CoMoTi [Imma] | PBEsol (remark: without LO-TO splitting) | highest zone-center phonon: 352 cm-1
Bi2EuIO4 [P4/mmm] | HSE06 | magnetic moment: 0.75 μB/atom
CPbSi4 [Imm2] | PET-OMat-S (machine-learned potential) (remark: without LO-TO splitting) | highest zone-center phonon: 579 cm-1
Hf4S6Se4Ti [P3m1], uniaxial strain ε = -0.5% along [1-100] | HSE06+D3(BJ) | volume: 21.5 Å³/atom
ReNi5 [Cmmm] | r²SCAN (remark: without LO-TO splitting) | highest zone-center phonon: 280 cm-1
F5Na2OP [Imm2] | PBEsol | computed band gap: 4.70 eV
CsH2RbSe2 [Pm] | HSE06 | computed smallest direct gap: 3.641 eV | hole mass (harmonic mean over directions): 0.966 m_e
BiF6HgNa [P3] | PBEsol | lattice constant a: 6.071 Å | lattice constant c: 3.676 Å | density: 7.735 g/cm³ | mean distance to the nearest neighbour: 2.333 Å
BCaMg2N3 [P63/mmc] | vdW-DF-cx | computed band gap: 0.00 eV
P2Se5 (phosphorus pentaselenide) [Fdd2] | PBEsol | computed smallest direct gap: 1.306 eV
GaSbTe3 [P21/m] | HSE06+D3(BJ) | lowest optical phonon at the zone centre (negative if imaginary): 17.75 cm⁻¹
Cu2Ni [I4/mmm] | HSE06 | density of states within about 0.2 eV of the Fermi level: 0.392 states/eV per atom | mean Fermi velocity: 7.512 10⁵ m/s
Zr2C (dizirconium carbide) [P42/mnm] | MVS | density of states within about 0.2 eV of the Fermi level: 0.608 states/eV per atom
RbAgC2 [P4/mmm] | PBEsol | formation energy: 0.43 eV/atom
Cu3S2SeTaTe [Cm] | optB88-vdW | energy of mixing from Cu3TaS3Te and Cu3TaSe3Te in the R3m structure: 0.267 meV/atom
MgI2 [R-3m] | HSEsol | computed band gap: 4.15 eV